DFT (r2SCAN) run on Ca1 Pd2 Sn2 (space group I4/mmm, No. 139) finished: calculated band gap = 0.00 eV
SevenNet-0 (machine-learned potential) run on Ge3 Se1 Te2 (space group I4/mmm, No. 139) (remark: without LO-TO splitting) finished: highest zone-center phonon frequency = 120 cm⁻¹
MACE-MPA-0 (machine-learned potential) run on Fe2 Ni5 Pt2 (space group C2/m, No. 12) (remark: without LO-TO splitting) finished: highest zone-center phonon frequency = 268 cm⁻¹
DFT (r2SCAN) run on Al2 Au2 Ni2 Ti1 Zr1 (space group P3m1, No. 156) finished: formation energy = -0.59 eV per atom
hybrid DFT (HSE06) run on C4 Nb2 Si1 Zr1 (space group P3m1, No. 156) finished: density of states within about 0.2 eV of the Fermi level = 0.118 states/eV per atom
DFT-PBEsol run on Bi1 In1 S2 (space group R-3m, No. 166) finished: density of states within about 0.2 eV of the Fermi level = 0.138 states/eV per atom
SevenNet-0 (machine-learned potential) run on MgSc3O (space group Cmcm) (remark: doubtful: it relaxed to a cell whose proportions differ from the given one's by over 8%; without LO-TO splitting) finished: highest zone-center phonon frequency = 356 cm⁻¹
vdW-DF3-opt1 run on CH4P2O (space group P-421m, No. 113), P = 3 GPa finished: hole mass (harmonic mean over directions) = 1.041 m_e
MACE-MPA-0 (machine-learned potential) run on Dy1 Hg1 Pb1 (space group F-43m, No. 216) finished: formation energy = -0.23 eV per atom
DFT (r2SCAN) run on Fe3Co3PdNi5 (space group Pmm2), at 8 GPa finished: net magnetic moment = 1.47 μB per atom
DFT-PBEsol run on Ni1 V1 (space group P4/mmm, No. 123) finished: density of states within about 0.2 eV of the Fermi level = 0.923 states/eV per atom, mean Fermi velocity = 3.683 10⁵ m/s
PET-MAD-S 1.6 (machine-learned potential) run on Pd1 Ru3 Sc4 (space group I41/amd, No. 141) finished: volume = 16.6 Å³ per atom
LAK run on Al1 Ga1 In2 P4 (space group R3m, No. 160), under biaxial strain of +1.6% in the (0001) plane, other dimensions fixed finished: hole mass (harmonic mean over directions) = 0.289 m_e
rev-vdW-DF2 run on I2 Sb1 (space group C2/m, No. 12) (remark: doubtful) finished: volume = 39.3 Å³ per atom
DFT-PBEsol run on Hf2Ti2Mn3Ir (space group Pmmm) finished: net magnetic moment = 0.13 μB per atom
r2SCAN+rVV10 run on Mg2CdBr6 (space group C2/m) finished: mean electron effective mass = 0.40 electron masses
DFT (r2SCAN) run on B1 Hf1 Zr1 (space group P2/m, No. 10), biaxially strained by +1.6% in the (001) plane finished: lattice constant a = 5.606 Å, lattice constant b = 3.231 Å, lattice constant c = 11.38 Å, density = 9.158 g/cm³, mean distance to the nearest neighbour = 2.488 Å, shortest distance from Zr to its first shell of neighbours = 2.530 Å
HSE06+D3 run on S1 Se9 Sn3 Zr2 (space group P3m1, No. 156) finished: calculated band gap = 0.96 eV
DFT (LDA) run on Al1 In2 Sb3 (space group Cmcm, No. 63) (remark: doubtful: it includes the strain energy of another functional's geometry) finished: formation energy = 0.00 eV per atom
LAK run on ordered Mo0.5W0.5B2 (space group R-3m, No. 166), ordering with R-3m symmetry, 0% of pairs unlike (remark: doubtful: it includes the strain energy of another functional's geometry) finished: energy relative to the R-3m order with 14% unlike pairs = 1.432 meV/atom
GLLB-SC run on Cl1 H1 Mg1 (space group P63/mmc, No. 194) finished: mean electron effective mass = 0.49 electron masses
DFT (r2SCAN) run on BaAl2Sn2O8 (space group P-3) finished: mean electron effective mass = 0.47 electron masses
hybrid DFT (HSE06) run on As1 Ba1 Cd1 F1 (space group P4/nmm, No. 129) finished: mean electron effective mass = 0.25 electron masses
PET-OMat-S (machine-learned potential) run on Cs1 H4 Pt1 Rb1 (space group I-4m2, No. 119) finished: volume = 23.3 Å³ per atom
DFT (r2SCAN) run on Al7 N5 P2 (space group R3m, No. 160) finished: density of states within about 0.4 eV of the Fermi level = 0.089 states/eV per atom
HISS run on Ba5Mg (space group C2/m) finished: density of states within about 0.2 eV of the Fermi level = 1.363 states/eV per atom, shear modulus (Hill average) = 6.40 GPa, Young's modulus (Hill average) = 15.48 GPa, Poisson's ratio (Hill average) = 0.210, longitudinal speed of sound in a polycrystal = 2.302 km/s, transverse speed of sound in a polycrystal = 1.395 km/s
PBEsol+SOC run on In2 Pu1 (space group Cmmm, No. 65), biaxially strained by +2.25% in the (100) plane (remark: not the ground state) finished: density of states within about 0.4 eV of the Fermi level = 1.982 states/eV per atom, largest spin moment on one atom = 4.786 μB, largest orbital moment on one atom, in size = 2.411 μB
r2SCAN+SOC run on Cd1 O4 U1 (space group R-3m, No. 166), under biaxial strain of +4.5% in the (0001) plane, other dimensions fixed finished: calculated band gap = 1.95 eV
r2SCAN+D3(BJ)-ATM run on C6H6Cl2N2O (space group P-1) finished: formation energy = -0.24 eV per atom
DFT (r2SCAN) run on Ba2MnS4 (space group Fmmm) (remark: not the ground state) finished: volume = 24.8 Å³ per atom
DFT-PBEsol run on Ba2 S5 Y2 (space group Ima2, No. 46) finished: calculated smallest direct gap = 1.819 eV
DFT (r2SCAN) run on ordered ScTe0.5S0.5 (space group R3m, No. 160) finished: formation energy = -1.73 eV per atom